Calculated properties

crystal  symmetry  theory  density of electronic states g(E) within roughly 0.2 eV on either side of the Fermi level [states/eV per atom]
In5N2PAs2  R3m  TASK  0.087